| Formula | Case | Method | Remark | Computed Γ-point band gap of the product supercell [eV] |
|---|---|---|---|---|
| amorphous HfSiO4 | reaction Si-O + H2S → Si-SH + H-O of one molecule with one Si-O bond, at one 1.6 Å bond picked for a low transition state, with the attacked Si bonded to 4 O, and the leaving O to 2 Si at an angle of 130° to the bond | PBE0-D3(BJ) on r2SCAN+rVV10 geometries | a learned potential made the glass; the molecule splits at another bond first; the attacked bond doesn't fully break | 6.27 |